According to r2SCAN, the (210) surface of ε-FeSi (space group P213) has an E_vac − E_F of 4.72 eV.

According to r2SCAN, the (011) surface of PrPd2Si (space group Pnma) has an E_vac − E_F of 2.55 eV.

According to r2SCAN, a (111)-oriented Be3 Co4 Ta1 surface (space group P4/mmm) (nonmagnetic calculation) has an E_vac − E_F of 4.63 eV.

At the r2SCAN level, a (100)-oriented Ca1 Nb1 O3 surface (space group Pnma) shows an E_vac − E_F of 2.91 eV.

At the r2SCAN level, the (13-1) surface of Mg2Ni7 (space group C2/m) shows an E_vac − E_F of 4.23 eV.

At the r2SCAN level, a (100)-oriented Ni1 Tc1 surface (space group P4/mmm) shows an E_vac − E_F of 4.70 eV.

At the r2SCAN level, a (131)-oriented La3 Si1 Sn1 surface (space group Cmmm) shows an E_vac − E_F of 3.00 eV.

At the r2SCAN level, a (11-20)-oriented Al4 Mn1 Pt2 surface (space group R-3m) shows an E_vac − E_F of 4.72 eV.

According to r2SCAN, a (110)-oriented Ni5 Sc4 Ti1 surface (space group P4/mmm) (nonmagnetic calculation) has an E_vac − E_F of 3.58 eV.

At the r2SCAN level, a (01-18)-oriented C1 N3 Ti4 surface (space group R-3m) shows an E_vac − E_F of 3.04 eV.

At the r2SCAN level, the (100) surface of CaRhBi2 (space group P4/nmm) shows an E_vac − E_F of 3.74 eV.

According to r2SCAN, the (110) surface of Mg2MnGa3 (space group Cmcm) has an E_vac − E_F of 3.92 eV.